Calculated properties

| Crystal | Symmetry | System | Functional | Remark | Result |
|---|---|---|---|---|---|
| added Bi atom in a-Hf41Si11N48 | - | relaxed from the largest voids, mean over sites | DFT (r2SCAN) | a learned potential made the glass | Bader charge of Bi (at the easiest hop's saddle) -0.59 e; Bader volume of Bi (at the easiest hop's saddle) 30.9 Å³; magnetic moment of Bi (at the easiest hop's saddle) 0 μB; distance from Bi to its nearest atom (at the easiest hop's saddle) 2.51 Å |
| zincblende GaP | F-43m | Li-for-Ga substitution, charge -2, atom: P with 3 Ga at 2.31 Å and 1 Li at 2.35 Å, 2.3 Å from the defect | PBEsol ΔSCF on r2SCAN geometries | such values missed their lab check, which had only other elements; one k-point can split like atoms by about 0.3 eV | core-level P 2p binding-energy shift (relative to the perfect crystal) -1.23 eV |
| H-saturated Si(100)-2×1 (two H per dimer, one on each Si) | - | band of the skeletal bend at Si bonded to C, two O and Si (mixed with the Si-Si stretch of Si bonded to C, two O and Si; the highest in wavenumber of 3 such; one mode per cell) at the reacting site after the step Si-H* + SiPh(OMe)3 → Si-SiPh(OMe)2* + MeOH, 1.2 nm² cell | rev-vdW-DF2 | the product may have lower forms | harmonic wavenumber 527 cm-1 |
| amorphous In-Ga-Zn oxide (In:Ga:Zn = 3:2:1) | - | O atom (bonded to 2 In and 2 Ga; 2.88 Å from the defect) at an O vacancy with one H 2.9 Å away (charge -1; as H on metal; the missing O was bonded to 1 In, 1 Ga and 2 Zn; the metals nearest to the vacant site are Ga at 1.7 Å, In at 1.9 Å, Zn at 2.2 Å, Zn at 2.3 Å and In at 3.6 Å) | LAK on r2SCAN geometries | such values missed their lab check; a learned potential made the glass; it may ionize in a larger cell; metals trap two of the electrons, and in HSE06 such forms are almost never as stable as charge +1 | quadrupole coupling C_Q of ¹⁷O -3.23 MHz |